In2CaF4 (I4/mmm)
functional: r²SCAN+rVV10
calculated smallest direct gap: 2.260 eV

Cd2Zn4S5Te (No. 143), lattice fixed to that of Mg2Zn4S5Te
functional: DFT (PBEsol)
calculated smallest direct gap: 1.652 eV

PbFCl-type zirconium oxide sulfide
functional: HSEsol
calculated smallest direct gap: 1.460 eV

HfPbO4 (No. 65), lattice fixed to that of HfSnO4
functional: DD-PBE0
calculated smallest direct gap: 3.466 eV

Hg2Mg6S7Se (No. 156), lattice fixed to that of Hg2Cd6S7Se
functional: HSE06 hybrid DFT
calculated smallest direct gap: 1.929 eV

GaInPAs (Pmm2)
functional: HSE06 hybrid DFT
calculated smallest direct gap: 1.129 eV

MgPb3TeS2Se (No. 1)
functional: vdW-DF-cx
calculated smallest direct gap: 1.212 eV

PbMgSn3Se2Te3 (Amm2)
functional: HSE06 hybrid DFT
calculated smallest direct gap: 0.591 eV

hexagonal strontium nickelate (No. 194)
functional: DFT-LDA
calculated smallest direct gap: 1.359 eV

CaAlBSnO6 (No. 146)
functional: r²SCANh
calculated smallest direct gap: 4.557 eV

La2CdZnBi2O2 (No. 115)
functional: DFT-LDA
calculated smallest direct gap: 0.233 eV

MgLa2HfO6 (No. 148), lattice fixed to that of MgLa2GeO6
functional: r2SCAN meta-GGA
calculated smallest direct gap: 5.276 eV

C5H10N2O6 (No. 4)
functional: HSE06+D3(BJ)
calculated smallest direct gap: 6.609 eV

ZrSeTe (No. 156)
functional: HSE06+D3(BJ)
remark: doubtful
calculated smallest direct gap: 1.012 eV

GaAlTe2 (No. 140)
functional: HSE06 hybrid DFT
calculated smallest direct gap: 0.793 eV

Na2AlGaTe4 (No. 7), lattice fixed to that of Cu2AlGaTe4
functional: r2SCAN meta-GGA
calculated smallest direct gap: 1.744 eV

SnPbSSe (No. 6)
functional: HSE06 hybrid DFT
calculated smallest direct gap: 1.341 eV

Mg2YSbO6 (No. 146)
functional: DFT (PBEsol)
calculated smallest direct gap: 3.737 eV

In6AsP5 (No. 157), +4.5% shear, axes [11-20] and [1-100]
functional: r²SCANh
calculated smallest direct gap: 1.310 eV

YAuTe2 (P-3m1), on the lattice of YAgTe2
functional: B1WC
calculated smallest direct gap: 1.379 eV

Cs2ZnGeSe4 (No. 125)
functional: HSE06 hybrid DFT
calculated smallest direct gap: 2.555 eV

Li2AgF3 (No. 164), at 1.5 gigapascals
functional: HSE06 hybrid DFT
calculated smallest direct gap: 4.327 eV
hole mass (harmonic mean over directions): 2.693 m_e
median energy of the optical transitions: 13.50 eV

h-BN-type zinc monoxide (No. 194)
functional: sX-LDA
calculated smallest direct gap: 2.972 eV
lab value: ZnO (P63mc): band gap = 3.3 eV (298 K)

La3NbO7 (No. 63), +2.4% shear, axes [001] and [100]
functional: HSE06 hybrid DFT
calculated smallest direct gap: 4.599 eV
energy relative to the unstrained cell: 2.491 meV/atom
shear stress: 2.230 GPa

GaNbF8 (No. 38), lattice fixed to that of InNbF8
functional: HSE06+D3
calculated smallest direct gap: 5.683 eV
median energy of the optical transitions: 12.63 eV

C6H2Br4 (No. 14)
functional: r²SCAN+D3(BJ)
calculated smallest direct gap: 3.699 eV

ScInS2 (No. 194), (10-10) biaxial strain, ε_∥ = +1%, ε_⊥ = 0
functional: DD-r²SCANH+SOC
calculated smallest direct gap: 2.409 eV

InSc2Al4N7 (R3m), +2% biaxial strain in the (0001) plane
functional: evGW0@r²SCAN
calculated smallest direct gap: 2.827 eV

Sr3CaSe4 (No. 221), +3.38% shear, axes [110] and [001]
functional: AM05
calculated smallest direct gap: 1.992 eV

C8H7BrO2Ru (No. 2), at 2 gigapascals
functional: HSE06+D3(BJ)
calculated smallest direct gap: 3.841 eV

TiO2 (titanium(IV) oxide) (No. 194), at 6 gigapascals
functional: r²SCANh
calculated smallest direct gap: 4.925 eV
lab value: TiO2 (anatase, I41/amd) at ambient pressure: smallest direct gap = 3.5 eV

chalcopyrite silver selenogallate (No. 122), +3.38% shear, axes [001] and [110]
functional: r²SCAN50
calculated smallest direct gap: 3.861 eV
median energy of the optical transitions: 8.454 eV
lab value: unstrained AgGaSe2 (chalcopyrite, I-42d): band gap = 1.82 eV